Computed values

Task: estimate the LAK on r2SCAN geometries result for a Ga atom (with a share of the trapped electrons; neighbours O at 1.92, 1.94 and 1.97 Å; nearest metal Ga at 2.48 Å; 1.56 Å from the defect) at an O vacancy with one H 2.9 Å away (charge -1; as H on metal; the missing O was bonded to 3 Ga; the metals nearest to the vacant site are Ga at 1.6 Å, Ga at 1.6 Å, Ga at 2.1 Å, Ga at 3.4 Å and Ga at 3.4 Å) in amorphous Ga-Zn mixed oxide with a molar Ga-to-Zn ratio of 5:1 (remark: such values missed their lab check; a learned potential made the glass; metals trap two of the electrons).
Answer: quadrupole interaction constant C_Q of the ⁷¹Ga nucleus 29.7 MHz and asymmetry parameter of the nuclear quadrupole interaction 0.79

Q: What does r2SCAN give for a Ga atom (bonded to 4 O; to 5 O without the defect; 3.21 Å from the defect) at interstitial H (charge -1; as H on metal; nearest metals Ga at 1.7 Å, In at 1.9 Å, Ga at 3.1 Å, Ga at 3.2 Å and In at 3.2 Å) in amorphous In-Ga oxide (In:Ga = 1:2) (remark: such values missed their lab check; a learned potential made the glass; usually not the lowest form at this charge; includes a lasting rearrangement of the glass)?
A: The quadrupole interaction constant C_Q of the ⁷¹Ga nucleus is -13.1 MHz and the asymmetry parameter of the nuclear quadrupole interaction is 0.69.

Task: estimate the r2SCAN result for a Ga atom (bonded to 4 O; 3.70 Å from the defect) at an O vacancy holding one H (charge -1; as H on metal; the missing O was bonded to 1 Ga and 3 Zn; nearest metals Zn at 1.8 Å, Zn at 1.9 Å, Zn at 1.9 Å, Ga at 2.3 Å and Zn at 3.2 Å) in amorphous Ga-Zn oxide (Ga:Zn = 1:2) (remark: such values missed their lab check; a learned potential made the glass; metals trap two of the electrons, and in HSE06 such forms are almost never as stable as charge +1; the sign means little, as η is near 1).
Answer: quadrupole interaction constant C_Q of the ⁷¹Ga nucleus -13.0 MHz and asymmetry parameter of the nuclear quadrupole interaction 0.98

Q: What does HSE06 on r2SCAN geometries give for a Ga atom (bonded to 4 O; 3.56 Å from the defect) at interstitial H (charge -1; as H on metal; nearest metals Zn at 1.6 Å, Zn at 1.8 Å, Zn at 2.7 Å, Zn at 3.0 Å and Ga at 3.1 Å) in amorphous In-Ga-Zn oxide (In:Ga:Zn = 1:1:4) (remark: such values missed their lab check; a learned potential made the glass; usually not the lowest form at this charge)?
A: The quadrupole interaction constant C_Q of the ⁷¹Ga nucleus is -12.4 MHz.

Task: estimate the r2SCAN result for a Ga atom (bonded to 4 O; to 5 O without the defect; 2.28 Å from the defect) at an O vacancy (charge 0; the missing O was bonded to 3 Ga; nearest metals Ga at 1.4 Å, Ga at 1.5 Å, Ga at 2.3 Å, Ga at 3.3 Å and Ga at 3.3 Å) in a-Ga$_{2}$O$_{3}$ (remark: such values missed their lab check; a learned potential made the glass).
Answer: quadrupole interaction constant C_Q of the ⁷¹Ga nucleus -28.8 MHz and asymmetry parameter of the nuclear quadrupole interaction 0.45

Task: estimate the HSE06 on r2SCAN geometries result for a Ga atom (bonded to 5 O; 2.96 Å from the defect) at interstitial H (charge +1; as a hydroxyl; nearest metals Zn at 2.3 Å, Ga at 2.4 Å, Zn at 2.8 Å, Ga at 3.0 Å and Ga at 3.1 Å) in amorphous Ga-Zn oxide (Ga:Zn = 2:1) (remark: such values missed their lab check; a learned potential made the glass).
Answer: quadrupole interaction constant C_Q of the ⁷¹Ga nucleus -11.7 MHz

Q: What does HSE06 on r2SCAN geometries give for a Ga atom (bonded to 5 O at 1.86 to 2.02 Å) in amorphous oxide with a metal composition of In:Ga:Zn = 1:3:2 (melt-quench model no. 6, without defects) (remark: such values missed their lab check; a learned potential made the glass)?
A: The quadrupole interaction constant C_Q of the ⁷¹Ga nucleus is -8.0 MHz.

Q: What does LAK on r2SCAN geometries give for a Ga atom (bonded to 5 O; 3.91 Å from the defect) at an O vacancy with one H 2.2 Å away (charge -1; as H on metal; the missing O was bonded to 1 In, 1 Ga and 2 Zn; the metals nearest to the vacant site are Ga at 1.7 Å, Zn at 1.8 Å, Zn at 2.3 Å, In at 2.4 Å and Zn at 2.9 Å) in a-InGaZnO$_{4}$ (cooling rate 3 K/ps) (remark: such values missed their lab check; a learned potential made the glass; metals trap two of the electrons, and in HSE06 such forms are almost never as stable as charge +1)?
A: The quadrupole interaction constant C_Q of the ⁷¹Ga nucleus is -13.0 MHz.

Q: What does HSE06 on r2SCAN geometries give for a Ga atom (bonded to 4 O; to 5 O without the defect; 3.40 Å from the defect) at interstitial H (charge -1; as H on metal; nearest metals In at 1.7 Å, Ga at 1.8 Å, Ga at 2.5 Å, Zn at 3.1 Å and Ga at 3.4 Å) in amorphous oxide with a metal composition of In:Ga:Zn = 1:2:1 (remark: such values missed their lab check; a learned potential made the glass; usually not the lowest form at this charge; includes a lasting rearrangement of the glass)?
A: The quadrupole interaction constant C_Q of the ⁷¹Ga nucleus is 19.0 MHz.

Task: estimate the HSE06 on r2SCAN geometries result for a Ga atom (bonded to 4 O at 1.80 to 1.85 Å) in amorphous In-Ga mixed oxide with a molar In-to-Ga ratio of 1:1 (melt-quench model no. 6, without defects) (remark: such values missed their lab check; a learned potential made the glass; the sign means little, as η is near 1).
Answer: quadrupole interaction constant C_Q of the ⁷¹Ga nucleus 10.6 MHz

Task: estimate the LAK on r2SCAN geometries result for a Ga atom (bonded to 4 O; 3.78 Å from the defect) at an O vacancy (charge +2; the missing O was bonded to 4 In; nearest metals In at 2.3 Å, In at 2.4 Å, In at 2.5 Å, In at 2.8 Å and In at 3.0 Å) in amorphous In-Ga mixed oxide with a molar In-to-Ga ratio of 2:1 (remark: such values missed their lab check; a learned potential made the glass).
Answer: quadrupole interaction constant C_Q of the ⁷¹Ga nucleus -9.7 MHz

Task: estimate the r2SCAN result for a Ga atom (with a share of the trapped electrons; neighbours O at 1.94, 1.95, 1.99 and 2.14 Å; nearest metal Ga at 2.44 Å; 1.71 Å from the defect) at an O vacancy with one H 3.0 Å away (charge -1; as H on metal; the missing O was bonded to 3 Ga; the metals nearest to the vacant site are Ga at 1.4 Å, Ga at 1.7 Å, Ga at 2.2 Å, Ga at 3.5 Å and Ga at 3.5 Å) in amorphous In-Ga mixed oxide with a molar In-to-Ga ratio of 1:5 (remark: such values missed their lab check; a learned potential made the glass; metals trap two of the electrons, and in HSE06 such forms are almost never as stable as charge +1; includes a lasting rearrangement of the glass).
Answer: quadrupole interaction constant C_Q of the ⁷¹Ga nucleus -22.8 MHz and asymmetry parameter of the nuclear quadrupole interaction 0.84